{"formula": "silicon (100) surface, initially bare with p(2×2) buckled dimers, with 10.2 × 10¹⁴ S atoms/cm² adsorbed", "case": "periodic surface cell, 1.18 nm² in area", "xc": "r2SCAN+rVV10", "remark": "a rebuilt layer, which a real surface needn't reach", "number of back bonds broken in the simulation cell": 9}
{"formula": "GeO₂(110) (rutile, initially clean) following 1:2 O-to-Br exchange of 0.9 O/nm²", "case": "periodic surface cell, 1.07 nm² in area", "xc": "r2SCAN+rVV10", "remark": "sensitive to the slab's thickness", "number of back bonds broken in the simulation cell": 0}
{"formula": "a rearranged form of bare monoclinic ZrO2(001), after replacing 0.9 O per nm² by 2 Br each", "case": "1.07 nm² cell", "xc": "r2SCAN+rVV10", "number of back bonds broken in the simulation cell": 0}
{"formula": "initially bare CoSi2(111), ending in a Si-Co-Si trilayer, after adsorbing 16.4 Cl per nm²", "case": "1.10 nm² cell", "xc": "r2SCAN+rVV10", "remark": "a rebuilt layer, which a real surface needn't reach; r2SCAN+rVV10's magnetism here may be an artefact", "number of back bonds broken in the simulation cell": 13}
{"formula": "initially bare α-Al2O3(0001), after replacing 5.1 O per nm² by S", "case": "1.37 nm² cell", "xc": "r2SCAN+rVV10", "remark": "a rebuilt layer, which a real surface needn't reach", "number of back bonds broken in the simulation cell": 4}
{"formula": "S-covered ZrN(100) at a coverage of 2.4 S atoms/nm², starting from the clean surface", "case": "periodic surface cell, 0.84 nm² in area", "xc": "r2SCAN+rVV10", "number of back bonds broken in the simulation cell": 0}
{"formula": "4H-SiC(0001)–H (one H per topmost Si) after Br substitution at 1.0 sites per nm²", "case": "periodic surface cell, 0.98 nm² in area", "xc": "r2SCAN+rVV10", "remark": "on the hexagonally stacked one of this polytype's two terraces", "number of back bonds broken in the simulation cell": 0}
{"formula": "a rearranged form of bare C54-TiSi2(001), after adsorbing 3.8 Br per nm²", "case": "1.57 nm² cell", "xc": "r2SCAN+rVV10", "remark": "a rebuilt layer, which a real surface needn't reach", "number of back bonds broken in the simulation cell": 15}